First-principles data

DFT (r2SCAN) predicts that interstitial H in TiNb2Mo (Immm) has a H–host binding energy for a single guest atom of 0.49 eV, an effective volume of one added hydrogen atom of 2.3 Å3 and a difference in total cell magnetic moment (with minus without one interstitial H atom) of 0.00 μB.
DFT (r2SCAN) gives the point defect H_i in Pd9Ca2As3 (C2/c) a H–host binding energy for a single guest atom of 0.15 eV, an effective volume of one added hydrogen atom of 0.6 Å3 and a difference in total cell magnetic moment (with minus without one interstitial H atom) of 0.00 μB.
DFT (r2SCAN) predicts that the point defect H_i in Mg8Ca (I4/mmm) has a H–host binding energy for a single guest atom of 0.15 eV, an effective volume of one added hydrogen atom of 4.0 Å3 and a difference in total cell magnetic moment (with minus without one interstitial H atom) of 0.00 μB.
DFT (r2SCAN) gives the point defect H_i in Ni5Pr2B4 (C2/m) (remark: 4f moments left out) a H–host binding energy for a single guest atom of 0.15 eV, an effective volume of one added hydrogen atom of 3.6 Å3 and a difference in total cell magnetic moment (with minus without one interstitial H atom) of 0.00 μB.
DFT (r2SCAN) gives the point defect H_i in Sn2Pd3P (Cmc21) a H–host binding energy for a single guest atom of -0.80 eV, an effective volume of one added hydrogen atom of 5.6 Å3 and a difference in total cell magnetic moment (with minus without one interstitial H atom) of 0.00 μB.
DFT (r2SCAN) predicts that interstitial H in Pd8Al21 (I41/a) has a H–host binding energy for a single guest atom of -0.77 eV, an effective volume of one added hydrogen atom of 3.5 Å3 and a difference in total cell magnetic moment (with minus without one interstitial H atom) of 0.00 μB.
DFT (r2SCAN) gives the point defect H_i in CsCl-type PdCa a H–host binding energy for a single guest atom of 0.55 eV, an effective volume of one added hydrogen atom of 1.7 Å3 and a difference in total cell magnetic moment (with minus without one interstitial H atom) of 0.00 μB.
DFT (r2SCAN) gives the point defect H_i in MoWNb2 (Immm) a H–host binding energy for a single guest atom of 0.10 eV, an effective volume of one added hydrogen atom of 3.3 Å3 and a difference in total cell magnetic moment (with minus without one interstitial H atom) of 0.00 μB.
DFT (r2SCAN) gives the point defect H_i in Mo3W (Fm-3m) (remark: in a cell of 16 atoms) a H–host binding energy for a single guest atom of -0.58 eV and an effective volume of one added hydrogen atom of 3.0 Å3.
r2SCAN+rVV10 gives the point defect H_i in ZnCd7Te8 (F-43m) a H–host binding energy for a single guest atom of -1.67 eV, an effective volume of one added hydrogen atom of 17.7 Å3 and a difference in total cell magnetic moment (with minus without one interstitial H atom) of 1 μB.
DFT (r2SCAN) gives interstitial H in Lu7Pd2Te2 (Imm2) a H–host binding energy for a single guest atom of 0.98 eV, an effective volume of one added hydrogen atom of 0.6 Å3 and a difference in total cell magnetic moment (with minus without one interstitial H atom) of 0.00 μB.
DFT (r2SCAN) gives interstitial H in ThUCu4Si4 (P4/mmm) a H–host binding energy for a single guest atom of -0.62 eV, an effective volume of one added hydrogen atom of 1.6 Å3 and a difference in total cell magnetic moment (with minus without one interstitial H atom) of 0.00 μB.
r2SCAN+rVV10 gives interstitial H in SmBi (Fm-3m) (remark: 4f moments left out) a H–host binding energy for a single guest atom of -0.79 eV, an effective volume of one added hydrogen atom of -0.9 Å3 and a difference in total cell magnetic moment (with minus without one interstitial H atom) of 0.00 μB.
DFT (r2SCAN) predicts that interstitial H in Pt7Ag3 (Amm2) has a H–host binding energy for a single guest atom of -0.16 eV, an effective volume of one added hydrogen atom of 4.8 Å3 and a difference in total cell magnetic moment (with minus without one interstitial H atom) of 0.00 μB.
DFT (r2SCAN) gives the point defect H_i in gamma-Nb4N3 a H–host binding energy for a single guest atom of 0.43 eV, an effective volume of one added hydrogen atom of 0.6 Å3 and a difference in total cell magnetic moment (with minus without one interstitial H atom) of 0.00 μB.
DFT (r2SCAN) predicts that the point defect H_i in Pt8RhRe2 (C2/m) has a H–host binding energy for a single guest atom of -0.42 eV, an effective volume of one added hydrogen atom of 2.8 Å3 and a difference in total cell magnetic moment (with minus without one interstitial H atom) of 0.00 μB.
DFT (r2SCAN) predicts that the point defect H_i in Al6Ga2Co (P-62m) has a H–host binding energy for a single guest atom of -0.17 eV, an effective volume of one added hydrogen atom of 2.7 Å3 and a difference in total cell magnetic moment (with minus without one interstitial H atom) of 0.00 μB.
DFT (r2SCAN) gives the point defect H_i in zinc-blende GeSi (remark: may include the filling of a band) a H–host binding energy for a single guest atom of -1.71 eV.
DFT (r2SCAN) predicts that interstitial H in GaSi3C3N (Pm) has a H–host binding energy for a single guest atom of -2.92 eV, an effective volume of one added hydrogen atom of 2.3 Å3 and a difference in total cell magnetic moment (with minus without one interstitial H atom) of 1 μB.
DFT (r2SCAN) predicts that the point defect H_i in Ga3IrEu (Pm-3m) has a H–host binding energy for a single guest atom of -0.01 eV, an effective volume of one added hydrogen atom of 1.4 Å3 and a difference in total cell magnetic moment (with minus without one interstitial H atom) of 0.09 μB.
DFT (r2SCAN) predicts that the point defect H_i in V4C (I41/amd) has a H–host binding energy for a single guest atom of 0.25 eV, an effective volume of one added hydrogen atom of 1.3 Å3 and a difference in total cell magnetic moment (with minus without one interstitial H atom) of 0.00 μB.
DFT (r2SCAN) gives the point defect H_i in Pt7Sc3Si4 (C2/m) a H–host binding energy for a single guest atom of -0.30 eV, an effective volume of one added hydrogen atom of 3.3 Å3 and a difference in total cell magnetic moment (with minus without one interstitial H atom) of 0.00 μB.
DFT (r2SCAN) gives the point defect H_i in NiAs-type platinum monobismuthide (P63/mmc) a H–host binding energy for a single guest atom of -0.74 eV, an effective volume of one added hydrogen atom of 8.1 Å3 and a difference in total cell magnetic moment (with minus without one interstitial H atom) of 0.00 μB.
r2SCAN+rVV10 gives interstitial H in zinc-blende GaSb (F-43m) (remark: sensitive to the k-mesh, may include the filling of a band) a H–host binding energy for a single guest atom of -1.74 eV.
DFT (r2SCAN) predicts that interstitial H in PrNi3 (R-3m) (remark: 4f moments left out) has a H–host binding energy for a single guest atom of 0.31 eV, an effective volume of one added hydrogen atom of 3.4 Å3 and a difference in total cell magnetic moment (with minus without one interstitial H atom) of -1.13 μB.
DFT (r2SCAN) predicts that the point defect H_i in NiPt2Ge (Fmmm) has a H–host binding energy for a single guest atom of -0.49 eV, an effective volume of one added hydrogen atom of 3.1 Å3 and a difference in total cell magnetic moment (with minus without one interstitial H atom) of 0.00 μB.
r2SCAN+U predicts that interstitial H in La18Ni12O41 (Cm) (remark: may include the filling of a band) has a H–host binding energy for a single guest atom of 0.52 eV.
DFT (r2SCAN) gives interstitial H in CaGdO2 (R-3m) a H–host binding energy for a single guest atom of 0.11 eV, an effective volume of one added hydrogen atom of 5.3 Å3 and a difference in total cell magnetic moment (with minus without one interstitial H atom) of 0.10 μB.
DFT (r2SCAN) predicts that interstitial H in CoNiSi4 (P4/mmm) has a H–host binding energy for a single guest atom of -1.17 eV, an effective volume of one added hydrogen atom of 2.3 Å3 and a difference in total cell magnetic moment (with minus without one interstitial H atom) of 0.00 μB.
DFT (r2SCAN) gives the point defect H_i in PdNi2Nb8Sb4 (I-42m) a H–host binding energy for a single guest atom of 0.03 eV, an effective volume of one added hydrogen atom of 2.8 Å3 and a difference in total cell magnetic moment (with minus without one interstitial H atom) of 0.00 μB.
DFT (r2SCAN) gives the point defect H_i in Al3Hf2C4 (P63/mmc) a H–host binding energy for a single guest atom of -1.26 eV, an effective volume of one added hydrogen atom of 2.8 Å3 and a difference in total cell magnetic moment (with minus without one interstitial H atom) of 0.00 μB.
DFT (r2SCAN) predicts that the point defect H_i in Ti4Ge3Si (P21/m) has a H–host binding energy for a single guest atom of -0.25 eV, an effective volume of one added hydrogen atom of 1.3 Å3 and a difference in total cell magnetic moment (with minus without one interstitial H atom) of 0.00 μB.